Calculated properties

Within r²SCANh, Hf$_7$Sn(CN$_2$)$_{16}$ (C2) is found to have a net spin moment of 0.0 Bohr magnetons per atom.